* NiAg4Al5 (Pm), In-for-Al substitution (In_Al) (site 1 of 5), 1-in-20 replacement: r2SCAN+rVV10 density of states within about 0.4 eV of the Fermi level 0.263 states/eV per atom
* Sr3Ti2O6 (I4/mmm): DFT-PBEsol density of states within about 0.4 eV of the Fermi level 0.372 states/eV per atom
* CoRhNi6Cu6 (Pm): DFT-PBEsol density of states within about 0.4 eV of the Fermi level 1.018 states/eV per atom, spin polarisation near the Fermi level -47.40 %, largest spin moment on one atom 1.521 μB, energy of mixing from CoNi3Cu3 and RhNi3Cu3 in the R3m structure -5.937 meV/atom
* hexagonal Nb5Ge3: hybrid DFT (HSE06) density of states within about 0.4 eV of the Fermi level 0.512 states/eV per atom
* Y2Ga2Se (R-3m), S-for-Se substitution (S_Se), 1-in-7 replacement: DFT (r2SCAN) density of states within about 0.4 eV of the Fermi level 0.218 states/eV per atom
* Au4Cu5 (I4/mmm), Zn substituting for Cu (next to 6 Au and 6 Cu), 1 in 15: DFT-PBEsol density of states within about 0.4 eV of the Fermi level 0.265 states/eV per atom
* UWB4 (Cmmm), Hf-for-U substitution (Hf_U), 1-in-4 replacement: hybrid DFT (HSE06) density of states within about 0.4 eV of the Fermi level 0.264 states/eV per atom, spin polarisation near the Fermi level 0.18 %, largest spin moment on one atom 1.543 μB
* Ir2Si (Pnma), Au-for-Si substitution (Au_Si), 1-in-8 replacement: hybrid DFT (HSE06) density of states within about 0.4 eV of the Fermi level 0.325 states/eV per atom